First-principles data

Within DFT (r2SCAN), the (11-20) facet of wurtzite SiGe [P63mc] (slab thickness 9.9 Å, H-passivated) is found to have an ionization potential (IP) of 4.72 eV.
Within DFT (LDA), a sheet of 3R-MoSe2 [R3m] (1 layer) is found to have an ionization potential (IP) of 5.56 eV.
Within revPBE+D3(BJ), the (100) facet of gallium aluminum phosphide GaAl4P5 [Imm2] (3.9 Å thick film) is found to have an ionization potential (IP) of 5.89 eV.
A (110) thin film of SnSeS (parent-cubic {100} orientation, thickness of about 8 Å, with replacement of the outermost sulfur by tellurium) was studied in DFT-PBE, where its ionization potential (IP) equals 5.45 eV.